- (1 0 0)-oriented orthorhombic Ti2BN surface [Cmcm], 6.2 Å thick film: DFT-PBEsol theoretical energy band gap 0.00 eV
- (0 1 0)-oriented orthorhombic RhMnP surface [Pnma], 7.2 Å thick film: PBEsol+DMFT maximum long-time d-shell magnetic moment in the paramagnetic phase 3.488 Bohr magnetons, largest instantaneous d-electron local moment 3.642 Bohr magnetons
- (0 1 0)-oriented orthorhombic Ni2PtCo3Fe4 surface [Amm2], 7.2 Å thick film: DFT-PBEsol theoretical energy band gap 0.00 eV
- orthorhombic Pt2FeZr5 [Pbam]: N12 average DOS within approximately ±0.4 eV of the Fermi level 0.977 states/eV per atom
- (0 1 0)-oriented orthorhombic MgTe surface [Pmmn], 7.0 Å thick film: DFT-PBEsol VBM depth below vacuum 5.66 eV
- Y3Sc2InN6 [C2/m], Hf substituting for Y (site 1 of 2), 1 in 9: DFT-PBEsol theoretical max. energy gap near EF 0.592 eV, theoretical energy gap between occupied and unoccupied states 0.000 eV
- PtCoRh3Ni3 [Pmm2]: DFT-r2SCAN atomic volume 12.7 A^3/atom
- Ni4Zn3Ge [Fmmm]: DFT-PBEsol power reflection coefficient at 589 nm 53.39 %, refractive index n (λ = 589 nm) 1.993, 589 nm extinction coefficient 2.854, refractive index n (λ = 193 nm) 1.672, 193 nm extinction coefficient 2.339
- Hf2TiTaN [P4/mmm], neutral Ta vacancy, 40-atom cell: WC average DOS within approximately ±0.4 eV of the Fermi level 0.775 states/eV per atom
- tetragonal Co4YBaP4 [P4/mmm], N_i (q = 0), vs. pure elements, 40 atoms/cell: DFT (LDA) (remark: doubtful: it includes the strain energy of another functional's geometry) formation energy E_f -0.63 eV
- linzhiite (FeSi2), Mo_Si, substitution level 1/16: SCAN (remark: doubtful: it includes the strain energy of another functional's geometry) substitution energy E_sub 1.98 eV
- orthorhombic V2Ni3O8 [Cmce], Sb_Ni (site 1 of 2), substitution level 1/6: rMS-RPBEl (remark: doubtful: it includes the strain energy of another functional's geometry) substitution energy E_sub 2.31 eV